DFT results

- Co1 Mg1 O2 (R-3m), at 4 GPa: HSE06 net magnetic moment μ 0.8 μB/atom
- Al1 Ga1 O6 Sc2 (P-6m2): PBEsol bulk modulus 197 GPa